[DFT-HSE06] O vacancy with 2 neighboring O replaced by 2 N, near the a-Al2O3/a-InGaZnO4 interface, 0.6 Å into the amorphous Al2O3 from interface 1 (remark: one site in one model; shallow levels aren't counted; involves a charge at which two N have bonded as N2 or its anion; includes a wider rearrangement of the stack): stable charge with the Fermi level at the VBM of amorphous InGaZnO4 = 6 e